Simulation summary

compound	space group	method	result
CsKLi2Cl4	Cmmm	r2SCAN meta-GGA	average nearest-neighbor distance around Li (CN = 6) 3.104 Å
Be2C3	Pnnm	PBEsol+D3(BJ)	calculated minimum direct band gap 2.100 eV